First-principles data

According to r²SCAN, rhombohedral ordered Ba0.25Sr0.75O in R-3 has a K0 of 87 GPa.